Calculated properties

Crystal, Symmetry, System, Functional, Remark, Result
Ti₅Co₄Al, P4/mmm, -, MACE-MPA-0 (machine-learned potential), -, lowest optical phonon at the zone centre (negative if imaginary) 58.68 cm⁻¹
PtAuAg₂, R-3m, "(11-20) slab, 4.2-Å-thick slab", TM, doubtful: it includes the strain energy of another functional's geometry, surface energy 1.74 J/m2
ZrTaSi, I4/mmm, "(001) slab, 14.6-Å-thick slab", hybrid DFT (HSE06), doubtful, density of states within about 0.2 eV of the Fermi level 0.422 states/eV per atom
Sc₃PdAl₃Si₂, P31m, -, r²SCAN-L, -, density of states within about 0.4 eV of the Fermi level 0.433 states/eV per atom
La₂NbIr₄Ge₃, P-4m2, "neutral vacant La site, 30-atom host supercell", hybrid DFT (HSE06), -, density of states within about 0.4 eV of the Fermi level 0.467 states/eV per atom
La₂AuAl₆Ge₄, R-3m, -, GAM, doubtful: it includes the strain energy of another functional's geometry, formation energy 0.16 eV/atom
CaP₂N₄, Cc, "neutral vacant Ca site, 28-atom host supercell", hybrid DFT (HSE06), -, theoretical widest gap near the Fermi level 4.345 eV; theoretical gap between filled and empty levels 0.311 eV; largest spin moment on one atom 0.277 μB
Ta₂CrFe₃, R-3m, "neutral Fe-on-Cr antisite defect, 24-atom host supercell", DFT (r2SCAN), -, mean outward shift of the defect site's first shell of neighbours -0.015 Å; largest shift of a host atom 0.018 Å
Ni₈SnAs₂, P-1, "(100) slab, 8.2-Å-thick slab", r²SCAN+rVV10, -, theoretical band gap 0.00 eV
ordered Mg₀.₂₅Cd₀.₇₅Te, Pmm2, "Ga atom occupying a Cd lattice site (site 1 of 2), on 1 of 12 sublattice sites", r²SCAN+rVV10, "doubtful: the moment doesn't fit the electron count, so bands are partly filled on this k-mesh", net spin moment of the cell 0.750 μB; largest spin moment on one atom 0.184 μB
HfTa₂Si₂, P4/mbm, -, DFT-PBEsol, -, volume 16.0 Å³/atom
HfTiSi4, Pmma, "neutral Si vacancy (site 1 of 4), 48-atom cell, from the pure elements", PET-MAD-S 1.6 (machine-learned potential), -, formation energy 0.53 eV
BaIrPdIn2, P4/nmm, "(100) surface, 9.3 Å film", HSEsol+SOC, -, work function 3.61 eV
La₃In₂Ga₂, C2/m, "(010) slab, 10.4-Å-thick slab", optPBE-vdW, -, density of states within about 0.2 eV of the Fermi level 1.011 states/eV per atom
Ta2Sn, I4/mmm, -, PET-OMAD-S (machine-learned potential), -, volume 18.6 Å³/atom
CsTiO₆I, C2, -, DFT-PBEsol, -, theoretical band gap 1.85 eV